First-principles data

Q: What does DFT (PBEsol) give for the band of the C-C stretch of CH bonded to two C (mixed with the bend of CH bonded to two C; the 2nd highest in wavenumber of 3 such; one mode per cell) at the reacting site after the step Si-H* + CoCp2 → Si-C5H5* + CoH(C5H5) on (2×1)-reconstructed Si(100) surface with each dimer atom capped by a single H (1.2 nm² surface cell) (remark: not checked against measurements; the product may have lower forms; rough, from few k-points)?
A: The infrared intensity (per cell, summed over both in-plane directions) is 1.3 km/mol.